crystal; symmetry; system; functional; remark; result
InSnSb2; R-3m; -; HISS; doubtful; D(E) averaged from about 0.2 eV below to about 0.2 eV above EF 0.381 states/eV per atom
CuNb2O6; P-1, no. 2; -; HSE06; not the ground state; enthalpy of formation -2.29 eV/atom
NbPdSi; I4mm; -; SevenNet-l3i5 (machine-learned potential); -; enthalpy of formation -0.46 eV/atom
BaPdZn2; R-3m, no. 166; -; PET-OMAD-S (machine-learned potential); without LO-TO splitting; highest optical phonon frequency at Γ 187 cm^-1
Cu2AlBSe4; I-4, no. 82; -; GW (G₀W₀@r2SCAN); -; calculated electronic band gap 2.29 eV
BaSnF6; R-3m; -; PBEsol+D3; doubtful: it includes the strain energy of another functional's geometry; enthalpy of formation -3.29 eV/atom
KS; P6_3/mmc, no. 194; -; PBEsol; -; "orientationally averaged electronic relative permittivity εr,∞ 3.478; mean long-wavelength refractive index 1.865"
ScTi5; P-62m; -; PBEsol; -; atomic volume 17.6 Å³/atom
Hf2CuC; P6_3/mmc, no. 194; -; PBEsol; without LO-TO splitting; highest optical phonon frequency at Γ 554 cm^-1
Ti2GeC; R3m, no. 160; -; PET-OMat-S (machine-learned potential); -; enthalpy of formation -0.80 eV/atom
Sc6As2PSe3; C2/m, no. 12; -1.2% [100] uniaxial strain; r²SCAN; -; "cell length a 12.01 angstrom; unit-cell edge length b 5.436 angstrom; lattice constant c 7.717 angstrom; D_calc 4.773 g/cm^3; average nearest-neighbor distance 2.678 angstrom; smallest first-neighbour distance of phosphorus 2.632 angstrom"
SrCaSb4; P-1; -0.5% biaxial strain in the (001) plane; PBEsol; -; lowest zone-centre optic mode frequency (negative when imaginary) 40.56 cm^-1
ordered Sn0.3Si0.7; I-4m2, no. 119; (001) in-plane biaxial strain of -1.5%, no out-of-plane cell relaxation; GFN1-xTB (tight binding); -; "strain energy Es 5.953 meV/atom; avg. in-plane stress (+ = tension) -2.545 GPa"
FeAsTe; P21/c; -2% uniaxial strain along [010]; HISS; -; atomic volume 17.4 Å³/atom
Li2ZnSnS4; I-42m, no. 121; -; PET-OMAD-S (machine-learned potential); -; "VRH shear modulus G 18.50 GPa; Young's modulus (Voigt–Reuss–Hill average) 48.64 GPa; elastic stiffness c11 63.00 GPa; elastic stiffness c12 42.78 GPa; elastic stiffness c13 32.82 GPa; elastic stiffness c33 54.66 GPa"
V2Cu3Zn; P4/mmm, no. 123; -; HSE06; doubtful: it includes the strain energy of another functional's geometry; enthalpy of formation 0.12 eV/atom